Simulation summary

Within rev-vdW-DF2, an ordered monolayer of the carboxylic acid C9H18O2 (R-COOH → RCOO* + H*, R = octyl, H* on a surface anion) on uncovered β-Ga₂O₃ (010) surface (2.91 molecules/nm², 2 per cell) (remark: this kind of calculation missed its lab check; such changes were mostly too negative) is found to have a coating-induced vacuum level shift without band bending of -1.54 eV.
An ordered monolayer of the alkyne C20H38 (R-C≡CH → RCC* + ½ H2, R = octadecyl) on pristine Al(111) (4.84 molecules/nm², 1 per cell) was studied in optB88-vdW on rev-vdW-DF2 geometries (remark: this kind of calculation missed its lab check; such changes were mostly too negative; noisy by about 0.05 eV; a thicker slab binds a little more weakly), where its work function change upon coating equals -1.39 eV.
An ordered monolayer of the sulfonic acid C10H5F17O3S (R-SO3H → RSO3* + H*, R = 1H,1H,2H,2H-perfluorodecyl, H* on a surface anion) on clean hexagonal La₂O₃(0001) (3.74 molecules/nm², 2 per cell) was studied in BEEF-vdW on rev-vdW-DF2 geometries (remark: this kind of calculation missed its lab check; such changes were mostly too negative; includes a rearrangement of the surface), where its coating-induced vacuum level shift without band bending equals 1.28 eV.
Within rev-vdW-DF2, an ordered monolayer of the thiol C10H5F17S (R-SH → RS* + ½ H2, R = 1H,1H,2H,2H-perfluorodecyl) on pristine Ni(111) (2.75 molecules/nm², 1 per cell) (remark: this kind of calculation missed its lab check; such changes were mostly too negative) is found to have a work function change upon coating of -0.06 eV.
An ordered monolayer of the phosphonic acid C6H7O3P (R-PO(OH)2 → RPO3H* + H*, R = phenyl, H* on a surface anion) on bare α-Al2O3(1-102) (4.11 molecules per nm², 2 per cell) was studied in r²SCAN+rVV10 on rev-vdW-DF2 geometries (remark: this kind of calculation missed its lab check; such changes were mostly too negative; protons moved, so the layer isn't quite the equation's product), where its coating-induced vacuum level shift without band bending equals -0.71 eV.
An ordered monolayer of the amine C10H6F17N (R-NH2 → RNH2*, R = 1H,1H,2H,2H-perfluorodecyl) on unfunctionalized NiAl(110) (3.46 molecules/nm², 2 per cell) was studied in r²SCAN+rVV10 on rev-vdW-DF2 geometries (remark: this kind of calculation missed its lab check; such changes were mostly too negative), where its work function change upon coating equals -1.58 eV.
Within BEEF-vdW on rev-vdW-DF2 geometries, an ordered monolayer of C6H6O (R-OH → RO* + ½ H2, R = phenyl) on bare Cu(100) (3.94 molecules per nm², 2 per cell) (remark: this kind of calculation missed its lab check; such changes were mostly too negative) is found to have a work function change upon coating of -0.37 eV.
An ordered monolayer of the phosphonic acid C12H11O3P (R-PO(OH)2 → RPO3H* + H*, R = biphenyl-4-yl, H* on a surface anion) on pristine (1̄11) facet of monoclinic-phase ZrO₂ (4.51 molecules/nm², 2 per cell) was studied in optB88-vdW on rev-vdW-DF2 geometries (remark: this kind of calculation missed its lab check; such changes were mostly too negative; a proton has passed between the heads, so the equation gives their average form), where its coating-induced vacuum level shift without band bending equals -1.35 eV.
An ordered monolayer of the thiol C12H23F3S (R-SH → RS* + ½ H2, R = 12,12,12-trifluorododecyl) on bare RuAl(110) (3.19 molecules per nm², 2 per cell) was studied in optB88-vdW on rev-vdW-DF2 geometries (remark: this kind of calculation missed its lab check; r2SCAN+rVV10's magnetism here may be an artefact; such changes were mostly too negative; noisy by about 0.05 eV), where its work function change upon coating equals -0.05 eV.
Within rev-vdW-DF2, an ordered monolayer of the alcohol C8H18O (R-OH → RO* + ½ H2, R = octyl) on pristine Au(111) (3.92 molecules/nm², 2 per cell) (remark: this kind of calculation missed its lab check; such changes were mostly too negative; without the herringbone reconstruction) is found to have a work function change upon coating of -0.77 eV.